DFT results

Task: estimate the ωB97X-V result for the complex of MoH(O)F₃ with AlH₂F formed when MoOF₄ and AlH₃ exchange ligands in the gas phase (singlet spin state).
Answer: Hirshfeld partial charge summed over the first reactant's atoms -0.31 e

Task: estimate the rev-vdW-DF2 result for the reaction PH* → H* + P* on Ni/Si-terminated NiSi(010) (axes b < a < c) (remark: this method missed its lab check).
Answer: energy barrier for the surface reaction from the adsorbed initial state 0.14 eV

Q: What does r²SCAN+rVV10 give for the etch step (*Si)2(*SiH)SiF + F2(g) → (*Si)(*SiH)SiF2 + *SiF (F2 breaking the Si-Si back bond) on mono-H-terminated Si(100)-(2×1) (one H bonded to each dimer atom) (simulation cell with a 1.18 nm² cross-section parallel to the surface)?
A: The length of the new Si-F bond in the product (shorter of two) is 1.59 Å and the length of the new Si-F bond in the product (longer of two) is 1.63 Å.

Task: estimate the transition-state theory on r²SCAN+rVV10 result for the reaction Mo(NtBu)2(NMe2)2 → Mo(NtBu)2(NMe2)* + NMe2* (Mo(NtBu)2(NMe2)2 = bis(tert-butylimido)bis(dimethylamido)molybdenum) at a full inhibitor layer of acetic acid (bound by AcOH → C2H3O2* + ½ H2; 5.6 per nm²) on clean (100) surface of TiN (10 Pa gas pressure, 1.78 nm² cell) (remark: not checked against measurements; a higher saddle may lie on the way; a surface atom is drawn up, over an unknown barrier; from a constrained structure, not a true saddle; its electronic state is in doubt; the inhibitors move aside, over an unknown barrier; the product can fall back, so it assumes a further step that takes 1 s; with estimated vibrations).
Answer: log10(net TOF / s⁻¹) at 150 °C, without competing reactions -51.6, log10(net TOF / s⁻¹) at 250 °C, without competing reactions -45.4 and log10(net TOF / s⁻¹) at 350 °C, without competing reactions -41.2

Q: What does harmonic transition-state theory on r²SCAN+rVV10//rev-vdW-DF2 give for N₂H₄* → 2 NH₂* on Cp-precovered Ru(0001) (1.9 Cp/nm²) (1.59 nm² of surface per periodic cell) (remark: the same calculation in rev-vdW-DF2 missed its lab check on clean surfaces' barriers; any barrier to entering the layer is left out)?
A: The log10 of the probability of reaction per impinging gas molecule at 300 °C, provided the layer does not block it is 0.0.

Q: What does r²SCAN+rVV10 give for a surface Zn atom (bonded to 3 O, and to O of the adsorbate; 1.6 Å below the adsorbate-free surface's top heavy atom) beside reacted hexafluoroacetylacetone (enol) (split into C5HF6O2 (on In and Zn) and H (on O)) on bare amorphous InGaZnO4 (coverage 0.86 per nm²) (remark: one small patch, and a learned potential made the glass; other products may be lower)?
A: The length of the shortest zinc–oxygen bond is 1.92 Å, the distance from Zn to its farthest bonded O neighbor is 2.03 Å and the r(Zn_surf–O_ads) is 1.99 Å.

Task: estimate the PBE0-D3(BJ)//ωB97X-D3(BJ) result for gaseous Nb(NMe2)3⁻ (quartet, anion of: tris(dimethylamido)niobium) (remark: a ground state's spin is unsure).
Answer: E_el(doublet) − E_el(quartet) 0.18 eV

Q: What does r²SCAN give for N_O in amorphous In-Ga-Zn-O (In:Ga:Zn = 4:2:3) (fourfold-coordinated O site, originally 1.88 Å from Ga, 2.05 and 2.06 Å from two Zn, 2.41 Å from In) (remark: a learned potential made the glass; not checked against measurements, and a related check on crystals missed; one site in one model)?
A: The transition level ε(+/-) measured from the VBM is 0.26 eV.

Task: estimate the r²SCAN result for an ordered substitutional alloy with P occupying 1/8 of the N sites in AlN in P6₃mc, No. 186 (hexagonal wurtzite, P3m1-symmetric Al₈N₇P cell with no net charge, shear deformation in the (101̄0)[1̄21̄0] system, otherwise stress-free).
Answer: Al-N bond length (most elongated bond of this type) under a shear strain of 17.5% 2.033 Å and Al-N bond length (most elongated bond of this type) under a shear strain of 21% 2.073 Å

Task: estimate the PBE0-D3(BJ) result for the gas-phase reaction AsBr3 + H2O → AsBr2(OH) + HBr.
Answer: modulus of the imaginary harmonic frequency of the transition structure 436 1/cm, O-H distance of the breaking bond at the TS 1.171 Å, As-Br distance of the breaking bond at the TS 3.014 Å, Br-H distance of the forming bond at the TS 1.727 Å and As-O distance of the forming bond at the TS 1.908 Å

Task: estimate the r²SCAN with semicore states result for an In atom (bonded to 5 O at 2.06 to 2.22 Å) in amorphous phase of In-Ga-Zn-O with 1:3:2 cation stoichiometry (quenched structure 7, no defects) (remark: such values missed their lab check, which had only other elements; a learned potential made the glass).
Answer: C_Q (e²qQ/h) of ¹¹⁵In -103 MHz

Q: What does RPBE on rescaled r²SCAN geometries give for interstitial helium (Heᵢ) diffusion in Mo in Im3̄m, No. 229 (remark: not checked against measurements)?
A: The 3D migration energy barrier E_m without zero-point correction is 0.06 eV and the ZPE-corrected 3D migration barrier (ZPE from r2SCAN) is 0.05 eV.

Task: estimate the optB88-vdW//r²SCAN+rVV10 result for an inhibitor layer of methanethiol (bound by MeSH → CH3S* + ½ H2) on bare Cu(111) (1.48 nm² cell) (remark: r2SCAN+rVV10 missed its lab check on layers' densities and losses).
Answer: ΔE per molecule added, θ = 0 → 0.7 nm⁻² -0.99 eV, ΔE per molecule added, θ = 0.7 → 1.3 nm⁻² -1.06 eV, ΔE per molecule added, θ = 1.3 → 2 nm⁻² -1.10 eV, ΔE per molecule added, θ = 2 → 2.7 nm⁻² -1.01 eV, ΔE per molecule added, θ = 2.7 → 3.4 nm⁻² -1.06 eV and ΔE per molecule added, θ = 3.4 → 4 nm⁻² -1.03 eV

Task: estimate the r²SCAN on r²SCAN+rVV10 geometries result for an N atom (bonded to 3 C) of gaseous 1-dimethylamino-2-propanol (Hdmap) (free molecule).
Answer: Bader effective charge of nitrogen in the ground state -1.15 e and Bader charge of N with the core hole (hole charge included) -1.14 e

Task: estimate the r²SCAN+rVV10 result for Pca2₁ ZrO₂ with 12.5% La on cation sites, compensated by vacancies on 3.12% of O sites ((001)-oriented film, ε = 0% (biaxial), one Zr₂₈La₄O₆₂ special quasirandom structure, monodomain, x1 along the long cell axis, x3 along P referenced to fluorite) (remark: not checked against measurements; the polar phase is strongly distorted).
Answer: stiffness coefficient C44 67 GPa, stiffness coefficient C55 59 GPa and stiffness coefficient C66 77 GPa

Task: estimate the PBE0-D3(BJ)//ωB97X-D3(BJ) result for the gas-phase ion-pair formation e⁻ + ZrF3(NMe2) → ZrF3⁺ + NMe2⁻ + e⁻ (remark: not checked against measurements).
Answer: thermochemical threshold E_th(0 K) 11.27 eV

Q: What does r²SCAN give for a rhodium-for-hafnium substitution in ordered Hf₀.₅Zr₀.₅O₂ in Pc, No. 7 (ordered alloy, lowest-energy configuration for each charge state) (remark: not checked against measurements)?
A: The transition level ε(+/0) measured from the VBM is 0.65 eV, the linear pressure coefficient of ε(+1/0) − E_VBM is -6 meV/GPa and the pressure derivative of the (+1/0) level depth below the conduction-band minimum is 19 meV/GPa.

Task: estimate the PBE0-D3(BJ) on r²SCAN+rVV10 geometries result for the reaction Si-O + H2 → Si-H + H-O of one molecule with one Si-O bond in HfSiO₄ in non-crystalline form (one bond chosen as representative, 1.61 Å long, coordination 4 O at the attacked Si and 2 Si at the leaving O, angle at that O 136°) (remark: a learned potential made the glass; the attacked bond doesn't fully break).
Answer: calculated cell bandgap at the Γ point after the reaction 6.49 eV

Q: What does LAK on r²SCAN geometries give for a Zn atom (bonded to 4 O; 3.65 Å from the defect) at an O vacancy (charge 0; the missing O was bonded to 1 Ga and 2 Zn; nearest metals Zn at 1.5 Å, Ga at 1.6 Å, Zn at 1.8 Å, Zn at 3.4 Å and In at 3.6 Å) in amorphous phase of In-Ga-Zn-O with 1:1:4 cation stoichiometry (remark: such values missed their lab check; a learned potential made the glass)?
A: The ⁶⁷Zn quadrupolar coupling constant C_Q is 9.6 MHz.

Task: estimate the LAK on r²SCAN geometries result for a Ga atom (neighbours O at 1.84, 1.88, 1.92 and 1.92 Å; nearest metal Ga at 2.99 Å; 1.81 Å from the defect) at an O vacancy (charge +1; the missing O was bonded to 3 Ga; nearest metals Ga at 1.8 Å, Ga at 1.8 Å, Ga at 2.1 Å, Ga at 3.6 Å and Ga at 3.7 Å) in amorphous In-Ga mixed oxide with a molar In-to-Ga ratio of 1:5 (remark: not checked against measurements; a learned potential made the glass; the isotropic part lacks core polarization; this form is never the stable one in HSE06).
Answer: ⁶⁹Ga isotropic hyperfine coupling constant 122 MHz, ⁶⁹Ga hyperfine tensor principal component with the smallest absolute value 113 MHz, intermediate-magnitude principal component of the gallium-69 hyperfine interaction 114 MHz and largest-magnitude ⁶⁹Ga A-tensor principal component 140 MHz

Q: What does r²SCAN give for a Ge vacancy near the heterointerface of Si₀.₅Ge₀.₅ coherently grown on Si(001) (0.7 Å from interface 1 on the Si₀.₅Ge₀.₅ side, at a site with 1 Ge and 3 Si nearest neighbours) (remark: one site in one model; shallow levels aren't counted; a nearby site is lower; a lower state of another sort isn't counted; includes a wider rearrangement of the stack)?
A: The thermodynamically stable charge state for E_F at the Si₀.₅Ge₀.₅ valence band maximum is 0.00 e and the q (E_F at Si₀.₅Ge₀.₅ CBM) is -2 e.

Q: What does r²SCAN-D4//ωB97X-D3(BJ) give for gaseous SnH2(CO) (name: carbonyldihydridotin) (remark: not checked against measurements)?
A: The vertical ionisation energy (VIE) is 8.59 eV, the IE_ad is 8.17 eV, the adiabatic electron affinity EA_ad is 1.00 eV and the vertical detachment energy (VDE) of the anion is 1.43 eV.

Q: What does r²SCAN+rVV10 give for an antiparallel bilayer of SnSe2 with its upper layer shifted 5/12 of the cell's long diagonal from AbC CbA stacking (under a vertical pressure of 2 GPa, sites lettered from the bottom, anions in capitals, AbC AcB is at 1/3) (remark: not checked against measurements)?
A: The energy (enthalpy) with respect to AbC AcB stacking is 22.62 meV per unit cell, the vdW gap d_vdW (atomic plane to atomic plane) is 2.871 Å and the potential step (top vacuum minus bottom vacuum) is 27.8 mV.

Task: estimate the HSE06-D3(BJ)//r²SCAN+rVV10 result for the etch step (*O)2SiCl2 + HF(g) → (*O)SiCl2F + *OH (HF breaking the Si-O back bond; once the site has reacted with 1 HCl) on hydroxylated α-cristobalite SiO₂(101) (4.9 OH/nm², single silanols) (computational cell spanning 1.63 nm² in the surface plane).
Answer: calculated gap between the highest occupied and lowest unoccupied levels of the thin slab before reaction, including surface states 7.56 eV, vacuum-aligned HOMO level of the starting slab -8.98 eV, lowest unoccupied level of the slab relative to the vacuum level before reaction -1.42 eV, calculated band gap of the thin slab at the transition state, including surface states 7.40 eV and calculated thin-slab energy gap with the products still on the surface, taking surface states into account 7.58 eV